| crystal | symmetry | method | shear elastic modulus [GPa] | tensile modulus [GPa] |
|---|---|---|---|---|
| Sc$_4$GeSe$_3$ | I4/mmm, No. 139 | r²SCAN | 56 | 138 |
| Pd$_4$Se | P$\bar{4}$2$_1$c, No. 114 | r²SCAN | 39 | 108 |
| orthorhombic SnSrO$_3$ | Pnma, No. 62 | r²SCAN | 86 | 218 |
| Pt$_9$Si$_2$As$_6$ | Fm$\bar{3}$m, No. 225 | r2SCAN+rVV10 | 24 | 69 |